According to r2SCAN+rVV10, amorphous Nb71Te29 oxide (remark: a learned potential made the glass; this method failed its lab check; its conductivities tend to be low) has a diffuson thermal conductivity (Allen-Feldman) at room temperature of 0.658 W/(m K) and a thermal diffusivity α at room temperature of 0.319 mm²/s.